First-principles data

Crystal; Space group; Case; Method; Remark; Result
antipolar orthorhombic (Pbca) ZrO2 with Be on 3.12% of the cation sites and compensating vacancies on 1.56% of the O sites; -; clamped to the polar phase's (001) plane at +2% biaxial strain, in its own lowest orientation, one quasi-random Zr31BeO63 cell; DFT (PBEsol); not checked against measurements; energy referenced to the polar Pca21 film -17.0 meV per formula unit
Mn at the Σ3(110) twist GB in bcc Mo; -; substitutional (Mo replaced), solute loading 1.19 atoms per nm²; r2SCAN + Landauer transport; "this method missed its lab check on pure metals' clean boundaries; the functionals differ widely on the added resistance; what a magnetic solute adds depends strongly on the functional; the functionals differ on the solute's moment; may not be converged"; "RA_↑ 1.70 fΩ m²; RA_↓ 1.68 fΩ m²"
amorphous In-Ga-Zn-O (In:Ga:Zn = 1:4:1); -; "O atom (bonded to 3 Ga; 2.96 Å from the defect) at interstitial H (charge +1; as a hydroxyl; nearest metals Ga at 2.3 Å, In at 2.5 Å, In at 2.5 Å, Ga at 2.6 Å and Ga at 2.8 Å)"; HSE06 on r2SCAN geometries; "such values missed their lab check; a learned potential made the glass"; NQCC C_Q for ¹⁷O 6.09 MHz
HfSiO4; I41/amd; N on O's site next to Si on Hf's site, in its lowest form at each charge; DD-r2SCAN; not checked against measurements; "V_rel (q = -1, EF = VBM) -4.8 Å³; trace of the relaxation volume tensor for q = -1, EF at the CBM -8.7 Å³; change in formation energy per unit tensile biaxial strain in the (001) plane for charge state -1 with the Fermi level at the valence band maximum 269 meV/%; strain sensitivity of the defect formation energy under [100] uniaxial tensile stress, signed minimum over orientations (q = -1, Fermi level at VBM) 73 meV/%; max. dE_f/dε over orientations (uniaxial stress ∥ [100], tensile ε > 0, q = -1, EF = E_VBM) 182 meV/%"